Calculated properties

compound & symmetry & system & method & remark & result \\
\hline
SbSeCl & R-3m, no. 166 & germanium dopant on an antimony site, 1 out of 8 & HSE06+D3(BJ) & doubtful: it includes the strain energy of another functional's geometry & substitutional energy 0.5 eV \\
Nb$_{3}$W$_{3}$Mo$_{2}$ (1 0 0) & Immm, no. 71 & 9.0-Å-thick slab & HSE12 & - & calculated bandgap 0.0 eV \\
Cd$_{5}$HgSe$_{6}$ & P31m, no. 157 & - & vdW-DF2 & - & volume 32 Å3/atom \\
In$_{6}$ReO$_{12}$ & R-3, no. 148 & neutral interstitial hydrogen atom, simulation box of 38 atoms & r2SCAN meta-GGA & doubtful & largest on-site spin moment 1.057 μ_B \\
HgCoC4N4Se4 & P1 & P substituting for N, 1 in 8 & DFT (PBEsol) & doubtful: the cell isn't fully relaxed & calculated max. energy gap near E$_{F}$ 0.717 eV; calculated energy gap between occupied and unoccupied states 0.537 eV \\
CrMnIrSi & F-43m & - & DFT (PBEsol) & doubtful & DOS within ~0.2 eV of E$_{F}$ 0.283 states/eV per atom; ⟨v$_{F}$⟩ 2.324 10⁵ m/s; DOS spin polarization near E$_{F}$ 90.92 %; G$_{VRH}$ 106.7 GPa; E$_{Hill}$ 279.0 GPa; elastic stiffness constant C$_{11}$ 342.7 GPa \\
Mg2RhSi & P63/mmc & (10-10) surface, 10.8 Å film & r²SCAN+rVV10 & doubtful & DOS within ~0.2 eV of E$_{F}$ 0.375 states/eV per atom \\
RbAuBr$_{4}$ (rubidium tetrabromoaurate) & P2$_{1}$/c, no. 14 & (0 0 1)-oriented surface, 17.5-Å-thick slab & DFT (PBEsol) & - & E$_{vac}$ − E$_{VBM}$ 6.6 eV \\